DFT results

With PBEsol on HSE06 geometries, we obtain for an oxygen–germanium defect pair (O_i–Ge_Zr) in monoclinic ZrO2 (charge +1, spin 1/2, about C1 symmetry, nucleus: Zr with 8 O at 2.05 to 2.84 Å, 2.84 Å from the atom with the most spin) (remark: the isotropic part lacks core polarization) a ⁹¹Zr dipolar hyperfine term T (A∥ = a_iso + 2T) of 0.25 MHz.
Calculations on a vacancy of O next to interstitial H in ZrSiO4 (I41/amd) (charge -2, spin 1/2, about C1 symmetry, nucleus: Zr with 1 H at 2.02 Å and 7 O at 2.11 to 2.33 Å, 3.15 Å from the atom with the most spin) with r²SCAN on HSE06 geometries (remark: hardly checked against measurements for such a metal; the orbital term is left out, and may be large; the isotropic part lacks core polarization; in a test radical the isotropic part was over 25% off the all-electron value) yield a ⁹¹Zr dipolar hyperfine term T (A∥ = a_iso + 2T) of -9.17 MHz.